Calculated properties

* interstitially incorporated H close to where the SiO2 film meets the Si(001) substrate in model 3, z = 0.5 Å into a-SiO2 (z = 0 at interface 1), nearest bonded atoms 1 Si at q = +1 and 1 Si at q = -1: HISS (remark: one site in one model; shallow levels aren't counted) stable charge state throughout the Si band gap 1 e